Simulation summary

Ru3Rh2Al5 (C2/m), Sn substituting for Al (next to 4 Rh and 4 Ru), 10% Sn by GGA-PBE (remark: doubtful) -> mean density of states in a window of roughly ±0.4 eV centred on E_F 0.362 states/eV per atom